Calculated properties

Q: What does LDA give for a neutral O vacancy (site 3 of 3) in Ge3SiO8 (Immm) (36-atom cell, from the pure elements) (remark: doubtful: it includes the strain energy of another functional's geometry)?
A: The defect formation energy is 5.14 eV.

Task: estimate the PET-OMat-S (machine-learned potential) result for the (001) surface of WMo2Si6 (C222) (19.7 Å film).
Answer: surface formation energy 1.61 J/m^2